- slab model of the tetragonal Hf₀.₅Zr₀.₅O₂ (101) surface (P42/nmc, free-standing, 8 cation layers), indices based on a 3.6 × 3.6 × 5.2 Å unit cell, alternating Hf/Zr layers, 4 substitution(s) of 2 F for one O per 45 Å² on each side: one-shot HSE06 on r2SCAN+rVV10 orbitals and geometries (remark: not checked against measurements; it may have no barrier to the lower form; only metastable; the k-mesh can miss a band edge) E_vac − E_CBM at the surface with the higher vacuum level 3.46 eV, electron affinity E_ea of the termination with the lower vacuum energy 3.36 eV
- self-standing CeO₂(100) film of 4 cationic layers derived from the bulk Fm-3m fluorite structure, adsorbate-free: HSE06 on r2SCAN+rVV10 geometries (remark: not checked against measurements; the k-mesh can miss a band edge) electron affinity E_vac − E_C (bulk E_C, avg. of both faces) 4.75 eV
- Pbcn HfO₂ (101) slab in vacuum (8 cation layers), indexed in a 4.9 × 5.7 × 5.2 Å basis, double-sided H₂O adsorption, 2 per side per 41 Å² cell: one-shot HSE06 on r2SCAN+rVV10 orbitals and geometries (remark: not checked against measurements; sensitive to the arrangement of H; the k-mesh can miss a band edge) electron affinity E_vac − E_C (bulk E_C, avg. of both faces) 1.25 eV
- slab model of the antipolar orthorhombic Pbca ZrO₂ (010) surface (free-standing, 6 cation layers), indexed in a 10.1 × 5.3 × 5.1 Å basis, double-sided replacement of oxygen with NH, 2 per side per 51 Å² cell: one-shot HSE06 on r2SCAN+rVV10 orbitals and geometries (remark: not checked against measurements; sensitive to the arrangement of H; the k-mesh can miss a band edge) electron affinity E_vac − E_C (bulk E_C, avg. of both faces) 2.91 eV